Within DFT (r2SCAN), triclinic Bi₈Rh₅(10-1) [P-1, triclinic] (remark: on (10−1), next to Rh) is found to have a ΔE‡_diss from CH₄(g) (r²SCAN) of 1.44 eV, a r2SCAN transition-state energy for CH₄ dissociation of 1.44 eV and an energy of dissociatively adsorbed CH₄ with adjacent fragments, using the r²SCAN functional of 1.40 eV.
Within DFT (r2SCAN), hexagonal BeLaGe(10-12) [P6₃/mmc, hexagonal] (remark: on (10−12), C next to La, H to Be and La) is found to have a ΔE‡_diss from CH₄(g) (r²SCAN) of 0.44 eV, a r2SCAN CH₄* dissociation barrier of 0.63 eV and a r2SCAN transition-state energy for CH₄ dissociation of 0.44 eV.
Within DFT (r2SCAN), tetragonal SnBa₈O₆(100) [I4/mmm, tetragonal] (remark: on (100), C next to Ba, H to Ba and O) is found to have a ΔE‡_diss from CH₄(g) (r²SCAN) of 0.40 eV, a r2SCAN CH₄* dissociation barrier of 0.57 eV and a r2SCAN transition-state energy for CH₄ dissociation of 0.40 eV.
The (010) surface of Ni12In6TaTe12 [P21/m] was studied in DFT (r2SCAN) (remark: on the Ta side of (010), next to Ta), where its ΔE‡_diss from CH₄(g) (r²SCAN) equals 0.34 eV, its r2SCAN CH₄* dissociation barrier equals 0.80 eV, its r2SCAN transition-state energy for CH₄ dissociation equals 0.34 eV and its energy of dissociatively adsorbed CH₄ with adjacent fragments, using the r²SCAN functional equals -0.82 eV.
Within DFT (r2SCAN), the (001) surface of LaBe2Ge2 [I4/mmm] (remark: on (001), C next to La, H to Ge and La) is found to have a ΔE‡_diss from CH₄(g) (r²SCAN) of 0.82 eV, a r2SCAN CH₄* dissociation barrier of 1.00 eV and a r2SCAN transition-state energy for CH₄ dissociation of 0.82 eV.
Within DFT (r2SCAN), cubic Nd₂O₃(110) [Ia-3, cubic] (remark: on (110), C next to Nd, H to Nd and O) is found to have a ΔE‡_diss from CH₄(g) (r²SCAN) of 0.17 eV, a r2SCAN CH₄* dissociation barrier of 0.53 eV and a r2SCAN transition-state energy for CH₄ dissociation of 0.17 eV.
hexagonal Pd₅Te(0001) [P-62m, hexagonal] was studied in DFT (r2SCAN) (remark: on the Pd side of (0001), next to Pd), where its ΔE‡_diss from CH₄(g) (r²SCAN) equals 0.77 eV, its r2SCAN CH₄* dissociation barrier equals 0.89 eV, its r2SCAN transition-state energy for CH₄ dissociation equals 0.77 eV and its energy of dissociatively adsorbed CH₄ with adjacent fragments, using the r²SCAN functional equals 0.19 eV.
tetragonal Ir₃Y₅(211) [P4/ncc, tetragonal] was studied in DFT (r2SCAN) (remark: on (211), C next to Y, H to Ir and Y), where its ΔE‡_diss from CH₄(g) (r²SCAN) equals 0.57 eV, its r2SCAN CH₄* dissociation barrier equals 0.82 eV, its r2SCAN transition-state energy for CH₄ dissociation equals 0.57 eV and its energy of dissociatively adsorbed CH₄ with adjacent fragments, using the r²SCAN functional equals -0.97 eV.